1. Be₄SeO₇ (F4̄3m): PBEsol formation energy -2.04 eV atom⁻¹
2. GaB4P4Sb (Imm2): r²SCAN formation energy -0.15 eV atom⁻¹
3. Bi₄Se₃ (R3̄m): rVV10 formation energy -0.27 eV atom⁻¹
4. LaZr₂NbO₈ (I4̄): SevenNet-0+D3(BJ) (machine-learned potential) formation energy -3.23 eV atom⁻¹
5. Al3PAsSb (C2221): mBEEF formation energy -0.54 eV atom⁻¹
6. Li₂CrOF₅ (Cm): vdW-DF-cx (remark: doubtful: it includes the strain energy of another functional's geometry) formation energy -2.70 eV atom⁻¹
7. FeMo2Mn (F-43m): r²SCAN formation energy 0.21 eV atom⁻¹
8. CaLa₂PtAl₃Ge₂ (Amm2): rev-vdW-DF2 formation energy -0.80 eV atom⁻¹
9. Y₂Ni₄SnSi₃ (Amm2): HSE06 formation energy -0.79 eV atom⁻¹
10. ZrAl2Ga (I4/mmm): PET-OMAD-S (machine-learned potential) formation energy -0.51 eV atom⁻¹
11. MoWB (Cmcm): HSE06 formation energy -0.33 eV atom⁻¹
12. B₃N₂P (I4̄m2): r²SCAN formation energy -0.59 eV atom⁻¹
13. MoPtNi₂ (I4/mmm): LAK formation energy -0.05 eV atom⁻¹
14. CdHg₂MgSSe₃ (Pm): HSE06 formation energy -0.68 eV atom⁻¹
15. Ag₂Sc₂S₃Se (C2): r²SCAN formation energy -1.28 eV atom⁻¹
16. BaMg2Ag2 (I4/mmm): rSCAN (remark: doubtful: it includes the strain energy of another functional's geometry) formation energy -0.21 eV atom⁻¹
17. In₆AsP₃Sb₂ (P1): PBEsol+D3 (remark: doubtful: it includes the strain energy of another functional's geometry) formation energy -0.14 eV atom⁻¹
18. In₃GaAlP₅ (Cm): r²SCAN formation energy -0.47 eV atom⁻¹
19. Y₃PTe₂ (P3̄m1): r²SCAN formation energy -1.72 eV atom⁻¹
20. Pd2PtIn3 (P-3m1): RPA@r2SCAN formation energy -0.57 eV atom⁻¹
21. SrTlAlTeSe3 (Aem2): r2SCAN+D3(BJ)-ATM+SOC (remark: doubtful: it includes the strain energy of another functional's geometry) formation energy -1.06 eV atom⁻¹
22. ZrSnS₃Se (P3m1): rVV10 formation energy -1.04 eV atom⁻¹
23. Ta₂WSi₆ (C222): PET-MAD-S 1.6 (machine-learned potential) formation energy -0.37 eV atom⁻¹
24. CsRbH₂Se₂ (Pm): PBEsol formation energy -0.70 eV atom⁻¹
25. Al₈PAs₅Sb₂ (R3m): PET-OMAD-S+D3(BJ) (machine-learned potential) formation energy -0.26 eV atom⁻¹
26. MgCdO₂ (R3̄m): LDA formation energy -1.97 eV atom⁻¹
27. HfZrNiS4 (Cm): HSE06 formation energy -1.53 eV atom⁻¹
28. TiCu₃ (Fm3̄m): rSCAN (remark: doubtful: it includes the strain energy of another functional's geometry) formation energy -0.06 eV atom⁻¹
29. MgCd₂Zn₃Se₆ (P3m1): r²SCAN formation energy -0.90 eV atom⁻¹
30. Fr₄Br₃I (Cmmm): r2SCAN+SOC formation energy -1.98 eV atom⁻¹
31. Ta₄TiW₅ (P4/mmm): r2SCAN+SOC formation energy -0.04 eV atom⁻¹
32. Cs4Zn2SnSi (Amm2): SevenNet-l3i5 (machine-learned potential) (remark: doubtful: it relaxed to a cell whose proportions differ from the given one's by over 8%) formation energy -0.06 eV atom⁻¹